Simulation summary

Formula	System	Method	Remark	Result
aminated m-HfO₂(001) slab carrying bridge-bonded NH₂ (3.8 nm⁻²) and bridge-bonded OH (3.8 nm⁻²)	reaction Ru(tmm)(CO)3 → Ru(tmm)(CO)2* + CO (Ru(tmm)(CO)3 = tricarbonyl(trimethylenemethane)ruthenium), lateral cell area: 1.06 nm²	r²SCAN+rVV10	not checked against measurements; the slab has a lower form	reaction energy to the adsorbed products, relative to the separated reactants 0.44 eV; reaction energy from the separated reactants to the separated products 0.85 eV; reaction energy from the separated reactants to the separated products, with the surface annealed 0.73 eV; product desorption energy 0.41 eV
a-SiO₂ with an OH site density of 4.1 sites/nm²	reaction O-H* + MoCl5 → O-MoCl4* + HCl at a full inhibitor layer of (dimethylamino)dimethyl(octyl)silane (bound by SiMe2(nOct)(NMe2) + H* → SiC10H23* + C2H7N; 2.8 per nm²), lateral cell area: 1.45 nm²	r²SCAN+rVV10	not checked against measurements; one patch of a glass that a learned potential made; the slab has a lower form	reaction energy to the adsorbed products, relative to the separated reactants 2.29 eV
clean (0001) surface of ruthenium	reaction Ru(EtCp)2 → C14H17Ru* + H* (by C-H scission; Ru(EtCp)2 = bis(ethylcyclopentadienyl)ruthenium) at a full inhibitor layer of 1-octanethiol (bound by OctSH → C8H17S* + ½ H2; 5.7 per nm²), less one molecule per cell,, lateral cell area: 1.57 nm²	rev-vdW-DF2//r²SCAN+rVV10	not checked against measurements; the reference layer relaxed to a lower form	reaction energy to the adsorbed products, relative to the separated reactants 0.98 eV
O-terminated TiN(111) with 1 ML O on the sites of the next N layer and H on 1/3 of the O atoms	reaction Ru(dmbd)(CO)3 → Ru(dmbd)(CO)2* + CO (Ru(dmbd)(CO)3 = tricarbonyl(2,3-dimethylbutadiene)ruthenium), lateral cell area: 0.93 nm²	optB88-vdW//r²SCAN+rVV10	not checked against measurements	reaction energy from the separated reactants to the separated products 1.63 eV